1. Y3RhIr2ZnIn2 (Amm2, #38): r2SCAN R(450 nm) 52 %, R(550 nm) 51 %, R(633 nm) 53 %, R(650 nm) 54 %
2. Y6BiAs3Se2 (C2/m, #12): r2SCAN+rVV10 R(450 nm) 33 %, R(550 nm) 28 %, R(633 nm) 25 %, R(650 nm) 25 %
3. La2YMg2 (Cmmm, #65): r2SCAN R(450 nm) 63 %, R(550 nm) 65 %, R(633 nm) 64 %, R(650 nm) 65 %
4. Y7Pt2S2 (Imm2, #44): r2SCAN R(450 nm) 35 %, R(550 nm) 45 %, R(633 nm) 46 %, R(650 nm) 47 %
5. AgZnSn (C2/m, #12): r2SCAN R(450 nm) 73 %, R(550 nm) 73 %, R(633 nm) 74 %, R(650 nm) 74 %
6. TiRhIrGe (I-4m2, #119): r2SCAN R(450 nm) 54 %, R(550 nm) 52 %, R(633 nm) 54 %, R(650 nm) 54 %
7. LaAuGaAl2 (Imm2, #44): r2SCAN R(450 nm) 53 %, R(550 nm) 57 %, R(633 nm) 60 %, R(650 nm) 61 %
8. In3Te (R-3m): r2SCAN+rVV10 R(450 nm) 69 %, R(550 nm) 70 %, R(633 nm) 70 %, R(650 nm) 70 %
9. SrAgZn2 (R3m, #160): r2SCAN R(450 nm) 59 %, R(550 nm) 65 %, R(633 nm) 65 %, R(650 nm) 67 %
10. Ti4FeIr5 (P4/mmm, #123): r2SCAN R(450 nm) 55 %, R(550 nm) 51 %, R(633 nm) 48 %, R(650 nm) 48 %
11. TiPd4Al (C2/m, #12): r2SCAN R(450 nm) 56 %, R(550 nm) 51 %, R(633 nm) 53 %, R(650 nm) 53 %
12. CuSbSe (Pnma, #62): r2SCAN R(450 nm) 44 %, R(550 nm) 40 %, R(633 nm) 40 %, R(650 nm) 40 %
13. V5W2Ir (I4/mmm, #139): r2SCAN R(450 nm) 55 %, R(550 nm) 59 %, R(633 nm) 63 %, R(650 nm) 63 %
14. VCr4Al (F-43m, #216): r2SCAN R(450 nm) 65 %, R(550 nm) 68 %, R(633 nm) 65 %, R(650 nm) 66 %
15. LaNiAgSn2 (P4/nmm, #129): r2SCAN R(450 nm) 42 %, R(550 nm) 48 %, R(633 nm) 47 %, R(650 nm) 48 %
16. MgNb4Ru5 (P4/mmm, #123): r2SCAN R(450 nm) 61 %, R(550 nm) 59 %, R(633 nm) 54 %, R(650 nm) 53 %
17. SrAu3Sn2 (C2/m, #12): r2SCAN R(450 nm) 61 %, R(550 nm) 61 %, R(633 nm) 63 %, R(650 nm) 64 %
18. Ca2Pd5Al2Sn (P4/mbm, #127): r2SCAN R(450 nm) 49 %, R(550 nm) 57 %, R(633 nm) 63 %, R(650 nm) 65 %
19. Y4Au3Zn (Pmm2): r2SCAN R(450 nm) 47 %, R(550 nm) 60 %, R(633 nm) 63 %, R(650 nm) 64 %
20. SrAg3Sb2 (C2/m): r2SCAN+rVV10 R(450 nm) 47 %, R(550 nm) 45 %, R(633 nm) 43 %, R(650 nm) 43 %
21. Ta2W2Ru (I4/mmm, #139): r2SCAN R(450 nm) 59 %, R(550 nm) 57 %, R(633 nm) 57 %, R(650 nm) 56 %
22. La2Pd9Al (Cmmm, #65): r2SCAN R(450 nm) 55 %, R(550 nm) 58 %, R(633 nm) 61 %, R(650 nm) 61 %
23. RhCuAg (P4/nmm, #129): r2SCAN R(450 nm) 67 %, R(550 nm) 70 %, R(633 nm) 74 %, R(650 nm) 74 %
24. Ti2Zn2Al7 (C2/m): r2SCAN R(450 nm) 55 %, R(550 nm) 56 %, R(633 nm) 58 %, R(650 nm) 58 %